Simulation summary

[HSE06 + one-dimensional multiphonon theory] monoclinic HfO2 (P21/c), W on Hf's site next to a vacancy of O, on the O site with 3 Hf neighbours at a mean 2.08 Å, net spin 2 μB at charge -2 and 1 μB at charge -3 (remark: the spin is unsure; other routes probably dominate; such values missed their lab check badly, and real capture can be far faster): electron-capture cross section of the -2 charge state at 300 K, direct multiphonon process = 1.3e-20 cm², electron-capture cross section of the -2 charge state at 150 K, direct multiphonon process = 1e-21 cm², electron-capture cross section of the -2 charge state at 450 K, direct multiphonon process = 3.7e-20 cm², direct multiphonon electron capture coefficient at 300 K for the defect in charge state -2 = 1.2e-13 cm³/s, apparent activation energy for thermally activated electron capture, from σn(T) near 300 K, capture at charge -2 = 0.08 eV
[r²SCAN+rVV10] α-cristobalite SiO2(101) surface with 4.9 single silanol groups per nm², band of the O-H stretch of OH bonded to Si (one mode per cell) at the reacting site after the step O-HfCl3* + HCOOH → O-HfCl2(O2CH)* + HCl (earlier: HfCl4 binds at O-H and loses Cl as HCl), 1.6 nm² cell (remark: not checked against measurements; the product may have lower forms): infrared intensity I⊥ (per cell, field perpendicular to the surface plane) = 5.7 km/mol